a Si vacancy with added 4 H near the interface of HfO2/SiO2 on Si(001), 3.0 Å into the Si from interface 1, the upper (001) face of Si against SiO2 by DFT-HSE06 (remark: one site in one model; a nearby site is lower; a lower state of another sort isn't counted; not checked against measurements) → binding energy (positive if bound) relative to 4 separate atoms of interstitial H 6.5 Å into the Si (Fermi level at the VBM of Si) 6.55 eV, binding energy (positive if bound) relative to 4 separate atoms of interstitial H 6.5 Å into the Si (Fermi level at mid-gap of Si) 8.91 eV